Simulation summary

| crystal | space group | theory | remark | result |
|---|---|---|---|---|
| KGe3AsP2 | Pmc21 | r2SCAN+rVV10 shifted to the HSE06 gap | - | refractive index at long wavelengths 2.97; electronic permittivity 8.83; refractive index at 589 nm 3.48; birefringence at long wavelengths 0.286; birefringence at 589 nm 0.520; onset of direct absorption at 1 per μm 2.04 eV |
| Ba2Ni4InSn | P-3m1 | r²SCAN | - | states at the Fermi level per eV per atom of its element (Ba 5d) 0.39; states at the Fermi level per eV per atom of its element (Ni 3d) 0.73; states at the Fermi level per eV per atom of its element (In 5s) 0.041; states at the Fermi level per eV per atom of its element (In 5p) 0.55; states at the Fermi level per eV per atom of its element (Sn 5s) 0.023; states at the Fermi level per eV per atom of its element (Sn 5p) 0.61 |
| CsLiAuSb | R3m | r2SCAN+rVV10 | - | absorption of a small sphere in water (400 to 700 nm) 11 μm²/μm³; absorption of a small sphere in water (700 to 1350 nm) 3.1 μm²/μm³ |
| SrHfAs2 | R3m | r2SCAN+rVV10 | - | plasma frequency 1.66 eV; rms Fermi velocity 4.52 ×10⁵ m/s; resistivity times mean free path 87.2 ×10⁻¹⁶ Ω m²; lowest plasma frequency 1.00 eV; highest plasma frequency 1.90 eV; resistivity times mean free path along best axis 69.1 ×10⁻¹⁶ Ω m² |
| InTi2Cl8 | C2/m | HSE06 | - | sizes of the largest moments within atomic spheres (Ti) 0.45 μB |
| KP2TeO8 | P-3 | r²SCAN | - | electron mass (in the ab plane) 2.1 m_e; electron mass (along c) 3.6 m_e |
| ZrCrAs2 | P-3m1 | r²SCAN | - | largest spin moment within a sphere 3.01 μB |
| Ra5Se4S | Immm | r2SCAN+rVV10 | - | volume 38.6 Å³/atom |
| Ni2In-type FeNiGe | - | r²SCAN | metallic, and in good metals electrons carry most of the heat | bulk over shear modulus 3.26; longitudinal sound speed 5.30 km/s; transverse sound speed 2.47 km/s; mean sound speed 2.78 km/s; Debye temperature 361 K; minimum lattice thermal conductivity 1.1 W/(m K) |
| MgVRh | P4/nmm | r²SCAN | - | volume 15.4 Å³/atom |
| La2Rh3AuGa4 | P-4m2 | r²SCAN | - | energy of formation -0.81 eV/atom |
| RuSbTe | Pmn2_1 | r²SCAN | - | states at Fermi level with spin-orbit coupling 0.48 per eV per atom |
| benitoite-type BaTiSi3O9 | - | r²SCAN | - | r2SCAN gap without the coupling 3.69 eV |
| Ag4MgMo2Te8O24 | P1 | r2SCAN+U | - | mean Bader basin volume (Ag) 18.3 Å³; mean Bader basin volume (Mg) 5.3 Å³; mean Bader basin volume (Mo) 9.8 Å³; mean Bader basin volume (Te) 17.4 Å³; mean Bader basin volume (O) 13.8 Å³ |
| Na2TlNbS4 | Fmm2 | r2SCAN+rVV10 shifted to the HSE06 gap | - | refractive index at 589 nm (along a) 2.79; refractive index at 589 nm (along b) 2.72; refractive index at 589 nm (along c) 2.74 |
| Rb3Au2I | I4/mmm | r²SCAN | - | mean Bader basin volume (Rb) 30.9 Å³; mean Bader basin volume (Au) 57.1 Å³; mean Bader basin volume (I) 62.4 Å³ |
| (H3O)2KAlF6 | Pa-3 | r²SCAN | - | shear modulus 16.6 GPa; Young's modulus 43.1 GPa; Poisson ratio 0.30; density 2.28 g/cm³; hydrostatic bulk modulus 35.2 GPa; universal anisotropy index 0.01 |
| Ba3LaAg4 | Pm | r²SCAN | - | bulk modulus 28 GPa |
| Na4InSbO6 | C2 | r²SCAN | - | volume 12.1 Å³/atom |
| La5Fe2B6 | R-3m | r²SCAN | - | mean Bader basin volume (La) 28.3 Å³; mean Bader basin volume (Fe) 16.3 Å³; mean Bader basin volume (B) 8.8 Å³ |
| CuF3 | Im-3 | r2SCAN shifted to the HSE06 gap | - | onset of direct absorption at 10 per μm 3.82 eV; direct absorption at 589 nm 0.00 per μm; efficiency of an ideal solar cell 0.5 μm thick by direct absorption 0.3 % |
| Cu2In2SiS6 | Cc | r²SCAN | - | elastic constant (C46) -2.6 GPa |
| K3Mg2VF9 | P-3m1 | r2SCAN+U | - | volume 13.1 Å³/atom |
| Ba2GaAsO | P21/m | r2SCAN+rVV10 | - | elastic constant (C44) 37.9 GPa; elastic constant (C55) 8.5 GPa; elastic constant (C66) 25.3 GPa; elastic constant (C15) 2.4 GPa; elastic constant (C25) 3.9 GPa; elastic constant (C35) 15.7 GPa |